DFT results

## GaN, gallium-site iron paired with gallium-site indium (Fe_{Ga}–In_{Ga}), charge 0, spin 5/2, about Cs symmetry, nucleus: Ga with 4 N at 1.94 to 1.95 Å, 3.24 Å from the atom with the most spin, mean of 2 alike
PBEsol on HSE06 geometries results
remark: the isotropic part lacks core polarization
isotropic hyperfine parameter a(⁶⁹Ga): 9.99 MHz
dipolar hyperfine coupling T(⁶⁹Ga) (A∥ = A_iso + 2T): 1.13 MHz